Computed values

Compound  Symmetry  Case  Method  Result
In3GaAl2P6  P-4m2  -  DFT-PBEsol  elastic constant C13 58.68 GPa; elastic constant C33 109.1 GPa; elastic constant C44 50.37 GPa; Poisson's ratio (Hill average) 0.282; Vickers hardness (empirical estimate) 5.851 GPa; longitudinal speed of sound in a polycrystal 5.661 km/s
Zr$_{4}$InSnN$_{2}$  P$\bar{6}$m2  -  DFT-HSE06  calculated band gap 0.00 eV
InCoCu$_{2}$Sn$_{8}$  I4/mmm  -  MACE-MPA-0 (machine-learned potential)  shear modulus (Hill average) 8.70 GPa; Young's modulus (Hill average) 24.88 GPa; elastic constant C11 81.06 GPa; elastic constant C12 53.04 GPa; elastic constant C13 45.38 GPa; elastic constant C33 85.67 GPa
α-nitrogen  Pa$\bar{3}$  at a pressure of 1.5 GPa  vdW-DF3-opt1  volume 16.4 Å³/atom
NbMoPt$_{6}$  P$\bar{6}$m2  -  DFT-r2SCAN  density of states within about 0.4 eV of the Fermi level 0.611 states/eV per atom; highest zone-centre vibration of the computed cell 191.9 cm⁻¹; energy of mixing from MoPt3 and NbPt3 in the P63/mmc structure -2.968 meV/atom
B1 titanium carbide  -  uniaxial strain ∥ [001]: +1.5%  PET-MAD-S 1.6 (machine-learned potential)  lowest optical phonon at the zone centre (negative if imaginary) 426.7 cm⁻¹
Lu$_{3}$AsS$_{2}$  P$\bar{3}$m1  -  PET-OMat-S (machine-learned potential)  shear modulus (Hill average) 48.91 GPa; Young's modulus (Hill average) 125.1 GPa; elastic constant C11 156.5 GPa; elastic constant C12 52.11 GPa; elastic constant C13 73.90 GPa; elastic constant C33 135.8 GPa
Ga$_{2}$Al$_{2}$AsSb$_{3}$  P3m1  -2% (11$\bar{2}$0) biaxial strain  DFT-r2SCAN  volume 26.9 Å³/atom
ScAu5  F-43m  -  SevenNet-0 (machine-learned potential)  energy of formation -0.32 eV/atom
GaAl$_{3}$P$_{3}$Sb  R3m  -  PET-OMat-S (machine-learned potential)  elastic constant C44 35.07 GPa; Poisson's ratio (Hill average) 0.263; Vickers hardness (empirical estimate) 5.841 GPa; longitudinal speed of sound in a polycrystal 6.034 km/s; transverse speed of sound in a polycrystal 3.423 km/s; elastic Debye temperature 398.6 K
MgHg3S2Se2  R-3m  -  DFT-HSE06  calculated band gap 0.00 eV
ordered Mg$_{0.4}$Cd$_{0.6}$S  R3m  -  DFT-r2SCAN  volume 24.3 Å³/atom